HSE06 on r²SCAN geometries predicts that an O atom (bonded to 2 In and 2 Zn at 1.91 to 2.22 Å) in a-InGaZnO4 at a low density of 5.24 g/cm³ (quenched structure 4, no defects) (remark: such values missed their lab check; a learned potential made the glass) has a NQCC C_Q for ¹⁷O of 2.93 MHz.